Calculated properties

Within r2SCAN+DMFT at 600 K with a fixed double counting, CoPd2TlH (space group Pmmm) (double counting: fixed, bands: r2scan, kelvin: 600) is found to have a magnetic ions' share of the states at the poorer edge of the gap by DMFT, taken as 0 if there is no gap or a wide band sets it of 0.00 %. CrVSiO5 (space group C2/c) was studied in r²SCAN, where its bulk modulus equals 203 GPa. Within r2SCAN+rVV10, PtWCl6 (space group P-1) is found to have an energy of formation of -0.89 eV per atom. Li3LaAs2 (space group P63mc) was studied in r2SCANh, where its calculated band gap equals 1.83 eV. Within r²SCAN, Ga2HfTaN5 (space group P63mc) is found to have a volume of 12.2 Å³ per atom. V3CrRu4 (space group Im-3m) was studied in r²SCAN, where its bulk modulus equals 249 GPa. CrSbO4 (chromium antimonate) (space group Pna21) was studied in r2SCAN+U, where its largest altermagnetic splitting equals 0.14 eV, its mean altermagnetic splitting equals 0.020 eV and its lead of the best altermagnetic order over the best other equals 0.3 meV per magnetic atom. Ba2NiThO6 (space group Fm-3m) (compare: mixture) was studied in RPBE against the same mixture, where its energy in RPBE above the mixture of its competing phases equals 91 meV per atom. CaAl5P3 (space group P21/m) was studied in r²SCAN, where its density equals 2.38 g/cm³, its cohesive energy equals 3.94 eV/atom and its states at Fermi level equals 0.149 per eV per atom. Mn2VI6 (space group Pnnm) was studied in r2SCAN+U+rVV10, where its bulk modulus equals 30 GPa. YMoSe3 (space group C2/m) was studied in r²SCAN, where its volume equals 22.0 Å³ per atom. Within r²SCAN, Zn3TeO6 (trizinc tellurate) (space group R3) is found to have a bulk modulus of 170 GPa. NiGa3O3 (space group P-3m1) was studied in r²SCAN, where its density equals 5.78 g/cm³, its energy above competing phases equals 354 meV/atom, its cohesive energy equals 4.35 eV/atom and its states at Fermi level equals 0.21 per eV per atom. Within HSE, V2SiO6 (space group P42/mnm) is found to have a net moment of 0.00 μB per atom. Cu3In2Ga3P2S6 (space group I-43m) (light: 638, lifetime: 1, gap: HSE06, bands: semilocal) was studied in AMSET (on r2SCAN's bands), where its mobility of electrons in the cell equals 730.1 cm²/(V s) and its mobility of holes in the cell equals 34.3 cm²/(V s). Within HSE, Ga2IrO6 (space group C2) is found to have a calculated band gap of 1.29 eV. K2TiTaS4 (space group P63/mmc) was studied in r²SCAN, where its energy of formation equals -1.44 eV per atom. Mn3Al10 (space group P63/mmc) was studied in r²SCAN, where its bulk modulus equals 102 GPa. Within r2SCAN+rVV10, Ba7Ti6Si(BO3)14 (space group R-3c) is found to have a volume of 11.7 Å³ per atom. Within r²SCAN, YGaMoO6 (space group P21/c) is found to have a volume of 11.4 Å³ per atom. Within r2SCAN+U, Y2O3 (yttrium(III) oxide) (space group Pnma) (non-spin-polarized) is found to have a density of 5.32 g/cm³. As measured, Y2O3 (Ia-3) has a density of 5.01 g/cm³ (298 K). Within r²SCAN, Re4Mn (space group R-3m) is found to have a largest atomic moment of 3.50 μB, a magnetisation of 0.00 T, a size of the spin polarisation at Fermi level of 0.00 % and a lead of parallel spins over the best other order of -84 meV per magnetic atom. Within r²SCAN, the (110) surface of MoN (space group Pm-3m) is found to have a work function of 4.09 eV. In the lab, MoN (phase not stated) shows a work function of 5.33 eV (capacitor top electrode material). Within r²SCAN, SnF4 (tin tetrafluoride) (space group I4/mmm) is found to have a density of 4.94 g/cm³, an energy above competing phases of -529 meV/atom and a cohesive energy of 3.98 eV/atom. When it is measured, the density is 4.78 g/cm³ (tetragonal) and the cohesive energy is 3.69 eV per atom (heats of formation). Within r2SCAN+rVV10, GdNbSiN4 (space group Ama2) is found to have a volume of 12.8 Å³ per atom. Within r²SCAN, In2AlO4 (space group C2/m) is found to have an energy of formation of -2.19 eV per atom. LaGaBr6 (space group P2/c) (non-spin-polarized) was studied in r2SCAN+rVV10, where its volume equals 33.8 Å³ per atom. Fe2TiSi (space group Pnma) was studied in r²SCAN, where its largest atomic moment equals 2.28 μB, its magnetisation equals 0.79 T, its size of the spin polarisation at Fermi level equals 9 % and its lead of parallel spins over the best other order equals 6 meV per magnetic atom. Within r²SCAN, MgCuZn3 (space group R3m) is found to have a net moment of 0.00 μB per atom. Within r²SCAN, La4CoFeTi2Ge2N6 (space group P-4m2) (remark: the magnetic order is undecided) is found to have a net moment of 0.06 μB per atom. Co2P (dicobalt phosphide) (space group Pnma) was studied in GGA-PBEsol, where its shear modulus equals 91 GPa and its Young's modulus equals 244 GPa. Within r2SCAN+rVV10, Fe2HfSe4 (space group P-1) is found to have a calculated least direct gap of 0.43 eV.